Computed values

Within SevenNet-0 (machine-learned potential), LiNbS₂ (P6̄m2, #187) (-1% (0001) biaxial strain) is found to have a ΔE vs. the undeformed cell of 0.998 meV per atom and a ⟨σ∥⟩ (tension positive) of -1.020 GPa.

GaNbO₆Sr₂ (P4/mmm, #123) ([100]–[001] shear strain: +1.2%) was studied in PET-OMat-S (machine-learned potential), where its ΔE vs. the undeformed cell equals 0.491 meV per atom and its σ_shear equals 1.009 GPa.